Computed values

According to r²SCAN+U, Sn$_3$MnSr$_4$O$_{12}$ [Im-3m, No. 229] has a mean Bader charge (Sr) of 1.64 e, a mean Bader charge (Mn) of 2.05 e, a mean Bader charge (Sn) of 2.63 e and a mean Bader charge (O) of -1.37 e. At the r²SCAN level, VFe4Co [P4/mmm] shows a mean Bader charge (V) of 0.83 e, a mean Bader charge (Fe) of -0.14 e and a mean Bader charge (Co) of -0.25 e. According to r²SCAN, Al$_5$Ir$_3$La$_2$ [Ibam, No. 72] has a mean Bader charge (La) of 1.49 e, a mean Bader charge (Ir) of -3.41 e and a mean Bader charge (Al) of 1.45 e. At the r²SCAN level, GaZnHfMg [Pmmm, No. 47] shows a mean Bader charge (Mg) of 1.52 e, a mean Bader charge (Hf) of 0.98 e, a mean Bader charge (Zn) of -1.10 e and a mean Bader charge (Ga) of -1.40 e. According to r²SCAN, TiVZn4 [P4/mmm] has a mean Bader charge (Ti) of 0.98 e, a mean Bader charge (V) of 0.66 e and a mean Bader charge (Zn) of -0.41 e. According to r²SCAN, Ru$_2$CsO$_8$ [R-3m, No. 166] has a mean Bader charge (Cs) of 0.94 e, a mean Bader charge (Ru) of 2.34 e and a mean Bader charge (O) of -0.70 e. According to r²SCAN, Ag3Zn2Al2 [P-1] has a mean Bader charge (Ag) of -0.49 e, a mean Bader charge (Zn) of -0.10 e and a mean Bader charge (Al) of 0.83 e. According to r²SCAN+rVV10, SbO$_2$H$_5$Cl$_6$ [C2/c, No. 15] has a mean Bader charge (Sb) of 2.36 e, a mean Bader charge (O) of -1.20 e, a mean Bader charge (H) of 0.64 e and a mean Bader charge (Cl) of -0.53 e. At the r²SCAN level, Ca3Cu8Ag [R3m] shows a mean Bader charge (Ca) of 1.31 e, a mean Bader charge (Cu) of -0.44 e and a mean Bader charge (Ag) of -0.38 e. At the r²SCAN level, GaNiU [P-62m, No. 189] shows a mean Bader charge (U) of 1.22 e, a mean Bader charge (Ni) of -0.92 e and a mean Bader charge (Ga) of -0.30 e. At the r²SCAN level, Zn$_2$PtCa$_3$ [Pnma, No. 62] shows a mean Bader charge (Ca) of 1.32 e, a mean Bader charge (Pt) of -1.89 e and a mean Bader charge (Zn) of -1.04 e. At the r²SCAN level, CrV$_6$Si [Amm2, No. 38] shows a mean Bader charge (V) of 0.31 e, a mean Bader charge (Cr) of -0.46 e and a mean Bader charge (Si) of -1.40 e. According to r²SCAN+rVV10, CdCuTl$_2$Cl$_5$ [Cmc2$_1$, No. 36] has a mean Bader charge (Tl) of 0.75 e, a mean Bader charge (Cu) of 0.63 e, a mean Bader charge (Cd) of 1.22 e and a mean Bader charge (Cl) of -0.67 e. At the r²SCAN level, Ba2MgAu6Al [R-3m] shows a mean Bader charge (Ba) of 1.40 e, a mean Bader charge (Mg) of 1.56 e, a mean Bader charge (Au) of -1.06 e and a mean Bader charge (Al) of 2.01 e. At the r²SCAN level, Ga$_2$InMg$_9$ [P4/mmm, No. 123] shows a mean Bader charge (Mg) of 1.15 e, a mean Bader charge (In) of -3.18 e and a mean Bader charge (Ga) of -3.60 e. According to r²SCAN, ZnPd$_{12}$Mn$_3$ [P4/mmm, No. 123] has a mean Bader charge (Mn) of 0.97 e, a mean Bader charge (Pd) of -0.29 e and a mean Bader charge (Zn) of 0.57 e.